First-principles data

BaO9Re2Sr2 in R-3m was studied in r2SCAN meta-GGA, where its mean Bader charge (Ba) equals 1.59 e, its mean Bader charge (Sr) equals 1.67 e, its mean Bader charge (Re) equals 2.77 e and its mean Bader charge (O) equals -1.17 e.
CrB-type VB in Cmcm was studied in r2SCAN meta-GGA, where its mean Bader charge (V) equals 1.09 e and its mean Bader charge (B) equals -1.09 e.
Within r2SCAN meta-GGA, Al2Ni7Y3 in R-3m is found to have a mean Bader charge (Y) of 1.57 e, a mean Bader charge (Ni) of -1.09 e and a mean Bader charge (Al) of 1.46 e.
Al3B4O12Tl in R32 was studied in r2SCAN meta-GGA, where its mean Bader charge (Tl) equals 1.72 e, its mean Bader charge (Al) equals 2.61 e, its mean Bader charge (B) equals 2.43 e and its mean Bader charge (O) equals -1.61 e.